First-principles data

compound	symmetry	system	method	remark	result
the reaction AlCl3* + CuCl* → AlCl4* + Cu* on Al/Cu-terminated θ-CuAl2(101)	-	-	harmonic transition-state theory on r2SCAN+rVV10//rev-vdW-DF2	the same calculation in rev-vdW-DF2 missed its lab check on barriers	log10 of the forward rate constant in s⁻¹ (200 °C, per site at unit coverages) 4.7; log10 of the forward rate constant in s⁻¹ (300 °C, per site at unit coverages) 6.0; log10 of the forward rate constant in s⁻¹ (400 °C, per site at unit coverages) 6.9; log10 of the backward rate constant in s⁻¹ (300 °C, per site at unit coverages) 11.2
C	Fd-3m	N on C's site next to N on C's site, charge +1, spin 1/2, about D3d symmetry, nucleus: C with 4 C at 1.53 to 1.54 Å, 2.92 Å from the atom with the most spin, mean of 6 alike	r2SCAN on HSE06 geometries	-	net spin on the atom (in its Voronoi cell) 0.000 electrons
the aqueous oxidation of the Si-Sb bond of Si(OH)3-SbH2 (a cluster model of antimony-doped silicon) by peracetic acid	-	3 further explicit waters, etchant at 1 mol/L, a third alternative to the lowest path found, multistep oxidation	ωB97M-V/C-PCM//B3LYP-D4	this method missed its lab check; rough, as a constrained structure stands in for a saddle	Gibbs energy barrier at 25 °C (largest rise from the reactants or any minimum reached first) 92.6 kJ/mol
gaseous Zn(hfac)2	-	from the crystal, s.g. C2/c, 4 f.u./primitive cell, disorder removed (ordered model)	rev-vdW-DF2	-	lowest harmonic wavenumber 12 cm-1
amorphous In-Zn-O with In:Zn = 5:1	-	O atom (bonded to 3 In and 1 Zn; to 3 In without the defect; 3.60 Å from the defect) at an O vacancy (charge +2; the missing O was bonded to 3 In; nearest metals In at 1.9 Å, In at 2.1 Å, In at 3.0 Å, In at 3.6 Å and In at 3.7 Å)	r2SCAN meta-GGA	not checked against measurements; a learned potential made the glass; includes a lasting rearrangement of the glass; without the cell's charged background, about 0.2 eV higher per unit of positive charge; with the core hole its sign may differ	initial-state O 1s binding-energy shift (relative to its element's mean in the defect-free film) 0.33 eV; initial-state O 1s binding-energy shift (relative to the same atom without the defect) 0.36 eV
SiH2CH3 adsorbed on Si-terminated tetragonal WSi2(112) precovered with 4.8 CH3 per nm²	-	1.24 nm² cell	optB88-vdW//rev-vdW-DF2	the same calculation in rev-vdW-DF2 missed its lab check on clean surfaces; the surface itself rearranges; an adsorbed state may be short-lived	change in adsorption energy from the clean surface (positive if weaker) 0.75 eV
a-Si$_3$N$_4$ with 4.3 NH$_2$ sites/nm² and 4.3 NH sites/nm²	-	band of the antisymmetric Si-N stretch of NH bonded to two Si (one mode per cell), supercell cross-section 1.2 nm²	r2SCAN+rVV10	one small patch, and a learned potential made the glass	share of the named motion in the band 75 %
wurtzite GaN	-	(Fe$_{Ga}$ + v$_{N}$) complex, net spin moment: 4 μB for charge +2, 5 μB for charge +1	HISS	such values missed their lab check	relaxation energy (charge +2, from the geometry of charge +1) 1.24 eV; Huang Rhys factor (charge +2, from the geometry of charge +1) 59; effective phonon energy (charge +2, along the +2/+1 configuration coordinate) 19 meV; relaxation energy (charge +1, from the geometry of charge +2) 1.02 eV; Huang Rhys factor (charge +1, from the geometry of charge +2) 50; effective phonon energy (charge +1, along the +2/+1 configuration coordinate) 18 meV
β-Ga$_2$O$_3$	C2/m, No. 12	Zn$_{Ga}$, Ga site type: 4 × O at mean 1.84 Å, spin polarization 1 μB at q = 0 and 0 μB at q = -1, metastable minimum used for q = -1	HISS	the host also self-traps holes; from an extrapolated curve; such barriers missed their lab check, and real ones can be far lower	classical capture barrier from the configuration-coordinate curves (hole capture at charge -1) 0.02 eV
m-HfO$_2$	-	(Zr$_{Hf}$ + Cu$_{i}$) complex, ground-state configuration in each charge state	HSE06 hybrid DFT	not checked against measurements	transition level above valence band (+2/+1) 2.45 eV; pressure coefficient of the transition level's height above the valence band (+2/+1) -5 meV/GPa; pressure coefficient of the transition level's depth below the conduction band (+2/+1) 6 meV/GPa
initially bare Mo(100), then modified (added N: 5.1 per nm²)	-	recoil ejection of Mo from the surface, kick along the outward normal to the Mo atom, which has 9 Mo-Mo and 2 Mo-N bonds to the surface and lies 0.44 Å below the highest atom, 0.79 nm² cell at 0 K, one trajectory after a recoil of 7.589 eV	r2SCAN molecular dynamics	-	gain in potential energy (at 188.15 fs) 6.76 eV; gain in potential energy (at 261.13 fs) 6.93 eV
hexagonal La$_2$O$_3$	P$\bar{3}$m1, No. 164	(Zr$_{La}$ + v$_{O}$) complex, charge 0, spin 1/2, on the O site with 4 La at a mean 2.39 Å, about Cs symmetry, nucleus: La with 7 O at 2.37 to 2.88 Å, 3.62 Å from the atom with the most spin, mean of 2 alike	DD-PBE0 on HSE06 geometries	this charge is never the stable one	net spin on the atom (in its Voronoi cell) 0.041 electrons
Si$_2$N$_2$O with an amorphous structure	-	reaction Si-O + H2S → Si-SH + H-O of one molecule with one Si-O bond, single reaction site chosen for low E$_{TS}$ and low E$_{product}$, 1.63 Å bond, first shell of attacked Si: 3 O and 1 N, of leaving O: 2 Si, θ(Si–O–Si) = 120°	rev-vdW-DF2 on r2SCAN+rVV10 geometries	not checked against measurements; a learned potential made the glass	energy of the molecule beside the bond before it reacts (relative to the free gas and the empty glass) 0.05 eV
amorphous In-Zn-O with In:Zn = 1:3	-	O atom (bonded to 2 In and 1 Zn; 3.81 Å from the defect) at interstitial H (charge -1; as a hydroxyl; nearest metals Zn at 2.3 Å, Zn at 2.4 Å, Zn at 2.4 Å, In at 2.7 Å and Zn at 2.8 Å)	HSE06 on r2SCAN geometries	such values missed their lab check; a learned potential made the glass; it may ionize in a larger cell; metals trap two of the electrons, and in HSE06 such forms are almost never as stable as charge +1; includes a lasting rearrangement of the glass	quadrupole coupling C_Q of ¹⁷O -4.20 MHz
Ge(100)-(2×1), with one OH and one H on each dimer, and every OH on the same side of the row	-	etch step (*Ge)2(*GeH)Ge(OH) + HF(g) + HF(g) → (*Ge)2GeF(OH) + *GeH2 + HF(g) (HF breaking the Ge-Ge dimer bond, with a second HF as the proton's relay), at the Ge that starts bonded to O at 1.80, Ge at 2.44, Ge at 2.45 and Ge at 2.51 Å, whose 2.51 Å bond breaks, 1.28 nm² cell	transition-state theory on r2SCAN+rVV10	this method missed its lab check on barriers; the relay never takes the proton	log10 of the rate constant of crossing the barrier in s⁻¹ (from the adsorbed state, 25 °C) -15.0; log10 of the rate constant of crossing the barrier in s⁻¹ (from the adsorbed state, 250 °C) -2.6; log10 of the rate constant of crossing the barrier in s⁻¹ (from the adsorbed state, 600 °C) 4.1
amorphous InGaZnO4 of low density (5.53 g/cm³)	-	In atom (neighbours O at 2.05, 2.08 and 2.11 Å; H at 2.17 Å; nearest metal Zn at 2.68 Å; 1.96 Å from the defect) with the most spin in its sphere at an O vacancy holding one H (charge 0; as H on metal; the missing O was bonded to 2 In, 1 Ga and 1 Zn; nearest metals Ga at 1.8 Å, In at 2.0 Å, In at 2.5 Å, Zn at 2.6 Å and In at 3.2 Å)	r2SCAN meta-GGA	not checked against measurements; a learned potential made the glass; this method's Ga and In couplings were 30 to 70% too small in two measured radicals; the isotropic part lacks core polarization; this form is never the stable one in HSE06	isotropic ¹¹⁵In hyperfine coupling 4265 MHz; principal ¹¹⁵In hyperfine value (smallest in size) 4166 MHz; principal ¹¹⁵In hyperfine value (middle in size) 4171 MHz; principal ¹¹⁵In hyperfine value (largest in size) 4457 MHz
pristine copper (110) surface	-	recoil ejection of Cu from the surface, velocity given to the outermost Cu at 50° to the outward normal, random open azimuth, bonded to the surface through 7 Cu–Cu bonds, 0.72 nm² cell, T = 0 K	r2SCAN meta-GGA	-	mean length of its Cu-Cu bonds to the surface (before the kick) 2.48 Å; Bader charge of the kicked Cu (before the kick) -0.01 e; mean Bader charge of the Cu bonded to it (before the kick) -0.01 e
trigonal CTa$_2$	P$\bar{3}$m1, No. 164	Zn dissolved, chemical potentials bounded by the elemental phases or spontaneous vacancy formation, competing compounds not considered	RPBE on r2SCAN geometries	not checked against measurements	equilibrium activation energy of diffusion as an interstitial, from its most stable site (Ta-rich) 5.28 eV; equilibrium activation energy of diffusion as an interstitial, from its most stable site (C-rich) 6.28 eV
Zn(C$_2$H$_5$)$_2$* dissociation into Zn(C$_2$H$_5$)* and C$_2$H$_5$* on Pt(111)	-	-	harmonic transition-state theory on optB88-vdW//rev-vdW-DF2	the same calculation in rev-vdW-DF2 missed its lab check on barriers; it probably has a faster way to split; the saddle is mainly another motion than the bond's breaking	log10 of the forward rate constant in s⁻¹ (200 °C) 12.2; log10 of the forward rate constant in s⁻¹ (300 °C) 12.2; log10 of the forward rate constant in s⁻¹ (400 °C) 12.3; log10 of the backward rate constant in s⁻¹ (300 °C, per site at unit coverages) 1.0; log10 of the reaction probability per collision from the gas (300 °C) 0.0
amorphous phase of In-Ga-Zn-O with 2:1:3 cation stoichiometry	-	Zn atom (bonded to 4 O; to 5 O without the defect; 2.34 Å from the defect) at an O vacancy holding one H (charge +1; as H on metal; the missing O was bonded to 1 Ga and 3 Zn; nearest metals Zn at 1.8 Å, Zn at 2.0 Å, Zn at 2.3 Å, Ga at 2.9 Å and Zn at 3.4 Å)	r2SCAN meta-GGA	not checked against measurements; a learned potential made the glass; without the cell's charged background, about 0.2 eV higher per unit of positive charge; with the core hole its sign may differ	initial-state Zn 1s binding-energy shift (relative to its element's mean in the defect-free film) 0.21 eV; initial-state Zn 1s binding-energy shift (relative to the same atom without the defect) 0.45 eV
interstitial F in amorphous In-Ga-Zn oxide (In:Ga:Zn = 3:1:1)	-	at a site where it rests at charge -1 as a fluoride ion, with F bonded to In at 2.17 Å, In at 2.29 Å, In at 2.35 Å, Fermi level at the conduction band minimum, against ½F2	HSE06 hybrid DFT	a learned potential made the glass; not checked against measurements; one site in one model	formation energy (charge -1) -3.11 eV
wurtzite ZnO	P63mc	Bi on Zn's site, net spin 1 μB at charge +2 and 0 μB at charge +1	HISS	such barriers missed their lab check, and real ones can be far lower	Marcus capture barrier (electron capture at charge +2) 1.00 eV; classical capture barrier from the configuration-coordinate curves (hole capture at charge +1) 0.00 eV; Marcus capture barrier (hole capture at charge +1) 0.00 eV
MgZnO$_2$, Pmc2₁ phase, with 6.25% of Zn replaced by Ge (1.3 × 10^21 cm^-3)	-	ordered alloy, periodic neutral dopants, undoped r2SCAN lattice, site symmetry m, no SOC	HSE06 on r2SCAN geometries	not checked against measurements; another form is close in energy, and other methods may prefer it; the conduction band edge is ill-defined	shift on doping of the lowest level into which the conduction band edge splits -2.044 eV; spectral weight of the lowest level into which the conduction band edge splits 24 %; shift on doping of the second-lowest level into which the conduction band edge splits 0.428 eV; spectral weight of the second-lowest level into which the conduction band edge splits 73 %
reaction Al(N(CH3)2)(dmap)* → Al(N(CH3)2)* + dmap* on Al/Cu-terminated η2-CuAl(001) (axes b < c < a)	-	dmap: 1-dimethylamino-2-propoxide	rev-vdW-DF2	-	Al-N distance in the transition state (breaking bond) 3.94 Å; magnitude of the transition state's imaginary frequency (rigid slab) 52 cm-1; net Bader charge on the adsorbate in the transition state -1.19 e; zero-point correction to the forward barrier -0.10 eV